Simulation summary

nitrogen substituting for oxygen near the interface of amorphous SiO2 on amorphous InGaZnO4, 6.5 Å into the amorphous InGaZnO4 from interface 1 | HSE06 (remark: one site in one model; shallow levels aren't counted; includes a wider rearrangement of the stack; a lower state of another sort isn't counted; a more oxidized form may be more stable) | preferred charge state for a Fermi level at the valence band top of amorphous InGaZnO4 5 e | stable defect charge for the Fermi level at the bottom of the conduction band of amorphous InGaZnO4 -1 e
gallium substituting for hafnium near the interface of amorphous HfO2 on amorphous InGaZnO4, 2.0 Å into the amorphous HfO2 from interface 2, at a site bonded to 6 O | HISS (remark: one site in one model; shallow levels aren't counted) | preferred charge state for a Fermi level at the valence band top of amorphous InGaZnO4 1 e | stable defect charge for the Fermi level at the bottom of the conduction band of amorphous InGaZnO4 -1 e